Calculated properties

Si7C (Pm), at 2.5 GPa / Tersoff (force field) / average volume per atom 17 Å³/atom
Sr2BiSbO2S3 (P-1), ordered P-1 structure with 60% unlike-atom pairs / vdW-DF-C09 (remark: doubtful: it includes the strain energy of another functional's geometry) / energy difference ΔE with respect to the Cm ordered configuration 4.159 meV per atom
PbSnZnSe3 (I4mm) / r²SCAN / formation energy per atom -0.5 eV atom⁻¹
La2AlTe (R-3m) / r²SCAN / ρ 5.316 g/cc / mean nearest-neighbour distance 3.236 Å / unit cell dimension a 4.372 Å / c-axis length 24.48 Å / average Al-site bond length (6 nearest neighbors) 3.226 Å
BaS (P63/mmc), shear strain of +2.25% between the [0001] and [11-20] directions / HSE06 / mean nearest-neighbour distance 3.160 Å / shortest S–X distance (X in the first shell) 3.160 Å / largest S–ligand distance in the first coordination shell 3.220 Å
AgS2TaO7 (Cmcm), -1.6% isotropic strain within the (100) plane / PET-OMat-S+D3(BJ) (machine-learned potential) / average volume per atom 14 Å³/atom
HgCl2 (Cmc21), fixed HgBr2 cell / r2SCAN+D3(BJ) / mean nearest-neighbour distance 2.342 Å / d_avg (Cl site to first-shell neighbours) 2.342 Å
KPrS2 (R-3m) / vdW-DF2 / magnetic moment 0.5 μB/atom
NbW3SSe7 (P3m1), under an applied pressure of 3 GPa / TASK / density of states within about 0.4 eV of the Fermi energy 0.201 states/eV per atom
CrNi7 (Fm-3m) / MACE-MPA-0 (machine-learned potential) / formation energy per atom 0.0 eV atom⁻¹
Cs2PbZn2S4 (C2/m), -0.8% biaxial strain in the (001) plane / PBEsol / absorption edge at α = 10 μm⁻¹ 2.991 eV / reflectance (589 nm) 23.65 % / index of refraction n for 589 nm light 2.893 / extinction coefficient at 589 nm 0.018 / index of refraction n for 193 nm light 1.986 / extinction coefficient at 193 nm 1.517
α-Zn2V2O7, under an applied pressure of 4.5 GPa / vdW-DF-cx / conduction-band effective mass 1.37 mₑ
Y5P (R-3m) / r2SCAN+D3(BJ)-ATM / average volume per atom 31 Å³/atom
LiNbIrAl (P4/nmm) / LDA (remark: doubtful: it includes the strain energy of another functional's geometry) / energy difference ΔE with respect to the F-43m ordered configuration 416.9 meV per atom
Mg2GaN (R-3m) / BEEF-vdW / K0 58 GPa
AgMgInTe3 (Cm) / MACE-MPA-0 (machine-learned potential) / softest optical mode frequency at q = 0 (negative if unstable) 29.25 cm⁻¹